DFT results

formula & space group & case & method & total energy per atom referenced to zero strain [meV per atom] & half-trace of the in-plane stress tensor (compression negative) [GPa] \\
\hline
Ag$_5$Cu$_2$In$_3$ & Pm & (001)-plane biaxial strain: +1.5% & MACE-MPA-0 (machine-learned potential) & 1.825 & 1.002 \\